Simulation summary

With r2SCAN, we obtain for the (11-3) surface of Ca2MgTeO6 [P21/c] a γ$_{surf}$ of 1.46 J/m^2.

With r2SCAN+rVV10, we obtain for the (100) facet of Ag$_{3}$SbS$_{4}$ [C2] a γ$_{surf}$ of 0.37 J/m^2.

Calculations on the (10$\bar{1}$) facet of In$_{3}$Te$_{2}$Se$_{2}$ [C2/m] with r2SCAN+rVV10 yield a γ$_{surf}$ of 0.36 J/m^2.

Calculations on the (110) facet of zinc-blende InAs with r2SCAN+rVV10 yield a γ$_{surf}$ of 0.69 J/m^2. Experiment gives it a surface energy of 0.43 J/m² (single crystal, (110) face, indentation).

With r2SCAN, we obtain for the (1-10) surface of Ag20Ge10OS20 [P-1] a γ$_{surf}$ of 0.30 J/m^2.

Calculations on the (101) facet of TiReSi$_{4}$ [P4/mmm] with r2SCAN yield a γ$_{surf}$ of 1.71 J/m^2.

With r2SCAN, we obtain for the (111) surface of Nb2Co3Rh3 [Im-3m] a γ$_{surf}$ of 2.34 J/m^2.

With r2SCAN, we obtain for the (10$\bar{1}$2) facet of SrAuAl [P$\bar{6}$m2] a γ$_{surf}$ of 0.81 J/m^2.